Computed values

When hexagonal Be (beryllium) in P63/mmc (+1.6% (0001) biaxial strain, out-of-plane dimension fixed) is calculated with GGA-PBEsol, the density of states within about 0.2 eV of the Fermi level is 0.070 states/eV per atom, the energy relative to the unstrained cell is 3.311 meV/atom and the mean in-plane stress, positive in tension is 5.164 GPa.
We ran r²SCAN on monoclinic Ti2V2Si3Hf in Pm and found that its density of states within about 0.2 eV of the Fermi level is 0.697 states/eV per atom.